r2SCAN+rVV10 run on tetragonal Ba2SbAs2 in P4/mbm, #127 finished: real part of the relative permittivity at 633 nm = 4.2, ε″(633 nm) = 11
r²SCAN run on BaLaRh2In4 in Amm2 finished: real part of the relative permittivity at 633 nm = 4.2, ε″(633 nm) = 19